DFT results

FePdPtAu<sub>5</sub> (space group Pmm2, No. 25)
functional: HSE06
remark: not the ground state
atomic volume: 16.5 Å³/atom

TiNiCu<sub>2</sub> (space group F-43m, No. 216)
functional: r²SCAN
atomic volume: 12.3 Å³/atom